indium gallium oxide (amorphous, 1 In per 5 Ga), O atom (bonded to 1 In and 2 Ga at 1.84 to 2.10 Å), no defects, quench #5 by LAK on r2SCAN geometries (remark: such values missed their lab check; a learned potential made the glass) -> ¹⁷O QCC (C_Q) 5.13 MHz
gallium zinc oxide (amorphous, 2 Ga per 1 Zn), O atom (bonded to 2 Ga and 1 Zn at 1.85 to 1.93 Å), no defects, quench #8 by LAK on r2SCAN geometries (remark: such values missed their lab check; a learned potential made the glass) -> ¹⁷O QCC (C_Q) 5.01 MHz
indium gallium oxide (amorphous, 2 In per 1 Ga), O atom (bonded to 2 In and 1 Ga; 3.44 Å from the defect) at an O vacancy holding one H (charge +1; as H on metal; the missing O was bonded to 4 In; nearest metals In at 2.2 Å, In at 2.2 Å, In at 2.5 Å, In at 2.6 Å and Ga at 3.6 Å) by DFT (r2SCAN) (remark: such values missed their lab check; a learned potential made the glass) -> ¹⁷O QCC (C_Q) 4.26 MHz, asymmetry parameter η of the electric field gradient tensor 0.69
amorphous 5:1:3 indium-gallium-zinc oxide, O atom (bonded to 2 In and 2 Zn; 3.70 Å from the defect) at interstitial H (charge +1; as a hydroxyl; nearest metals In at 2.6 Å, In at 2.6 Å, In at 2.7 Å, In at 2.7 Å and In at 2.8 Å) by HSE06 on r2SCAN geometries (remark: such values missed their lab check; a learned potential made the glass) -> ¹⁷O QCC (C_Q) 3.23 MHz